PBEsol on rescaled r2SCAN geometries (VASP) predicts that Sc substituting for In at the (111) coherent twin boundary in cubic indium(III) phosphide in F4̄3m, cubic (ortho-twin, in the 0 charge state) (remark: not checked against measurements) has a segregation energy at the site closest to the fault plane (negative = bound) of -0.036 eV.

PBEsol on r2SCAN geometries gives As on C's site at the single Shockley stacking fault (4,2) on (0001) in SiC in P63mc (6H polytype, Zhdanov numbers counted towards the Si face, charge +1) (remark: not checked against measurements) a dopant segregation energy at the site closest to the fault plane, taken from the side of the polar fault with the lower dopant energy, negative values meaning segregation is favored of 0.100 eV and a minimum segregation energy over sites near the planar fault, for the side of the polar fault on which the defect has the lower energy, negative if bound to the fault of -0.020 eV.

RPBE on rescaled r2SCAN geometries (VASP) predicts that Hf_Ru at the (111) intrinsic stacking fault in cubic ruthenium metal in Fm3̄m, cubic (remark: not checked against measurements) has a segregation energy at the site closest to the fault plane (negative = bound) of 0.448 eV and a ΔE_seg (most favorable site near the fault, negative = segregation favored) of -0.081 eV.

r2SCAN meta-GGA predicts that Zn on Pt's site at the intrinsic stacking fault on (111) in Pt in Fm-3m (remark: not checked against measurements) has a segregation energy at the site closest to the fault plane (negative = bound) of 0.019 eV and a ΔE_seg (most favorable site near the fault, negative = segregation favored) of -0.040 eV.

PBEsol on rescaled r2SCAN geometries (VASP) predicts that Al on Ga's site at the antiphase boundary on (110) in GaP in F-43m (after sliding sideways from the ideal structure, charge 0) (remark: not checked against measurements) has a segregation energy at the site closest to the fault plane (negative = bound) of 0.297 eV and a ΔE_seg (most favorable site near the fault, negative = segregation favored) of 0.003 eV.

HSE06 on r2SCAN geometries predicts that Be on Ga's site at the I1 stacking fault on (0001) in GaN in P63mc (charge -1) (remark: not checked against measurements) has a dopant segregation energy at the site closest to the fault plane, taken from the side of the polar fault with the lower dopant energy, negative values meaning segregation is favored of 0.086 eV and a minimum segregation energy over sites near the planar fault, for the side of the polar fault on which the defect has the lower energy, negative if bound to the fault of -0.003 eV.

r2SCAN+rVV10 on rescaled rev-vdW-DF2 geometries predicts that I in place of one Ti atom 4.2 Å below the Si-terminated C49-TiSi2(021) surface (axes a < c < b) (remark: the same calculation in rev-vdW-DF2 missed its lab check on pure metals; the real surface would probably be partly covered by its own adatoms; reference state: a host atom moved far off its site; reference state: metastable, as a structure with a displaced host atom lies over 1 eV lower) has an E_seg (vs. equivalent site 4.5 Å deep, negative when this site is preferred) of 1.05 eV.

r2SCAN (VASP) gives Zr_In at the (111) intrinsic stacking fault in cubic indium(III) arsenide in F4̄3m, cubic (net charge +1 e) (remark: not checked against measurements; uncertain by about 0.005 eV from the potential step across the fault) a dopant segregation energy at the site closest to the fault plane, taken from the side of the polar fault with the lower dopant energy, negative values meaning segregation is favored of -0.091 eV.

rev-vdW-DF2 predicts that the Si-terminated IrSi(011) surface with one Si atom at 1.5 Å depth replaced by Sn (b < a < c setting) (remark: this method missed its lab check on pure metals; metastable, as the impurity lies lower away from the site; reference state: a whole plane shifted sideways, so it may depend on the slab's size) has an E_seg (vs. equivalent site 4.5 Å deep, negative when this site is preferred) of 0.17 eV.

r2SCAN meta-GGA predicts that V substituting for Nb at the (112) coherent twin boundary in cubic niobium metal in Im3̄m, cubic (after in-plane rigid-body translation from the ideal configuration) (remark: not checked against measurements; the reference site may not be converged) has a segregation energy at the site closest to the fault plane (negative = bound) of -0.011 eV.

RPBE on r2SCAN geometries gives Al substituting for Ni at the (112) antiphase boundary in cubic nickel monoaluminide in Pm3̄m, cubic (R = 1/2[111̄]) (remark: not checked against measurements) a segregation energy at the site closest to the fault plane (negative = bound) of -0.965 eV.

PBEsol on rescaled r2SCAN geometries (VASP) gives interstitial Li atom at a coherent twin interface on the (111) plane of cubic gallium(III) arsenide in F4̄3m, cubic (ortho-twin, in the +1 charge state) (remark: not checked against measurements; uncertain by about 0.005 eV from the potential step across the fault) a minimum segregation energy over sites in the planar fault, for the side of the polar fault on which the defect has the lower energy, negative if bound to the fault of -0.044 eV.